Ir (Fm-3m), free-standing 1.11 nm thick (111) film, 5 atomic layers, with 7.8 O atoms/nm² adsorbed in an ordered layer on the top face, 300 K, current along [10-1] / PBEsol on rescaled r2SCAN geometries (remark: not checked against measurements) / ballistic conductance per width 21.4 G₀/nm / ballistic conductance per cross-sectional area 1.50 ×10¹⁵ S/m² / ratio to the bulk's ballistic conductance per area 0.732 / ratio to the bulk's conductivity (at the same constant relaxation time) 0.480 / ratio to the clean film's ballistic conductance (along the same crystal direction) 0.809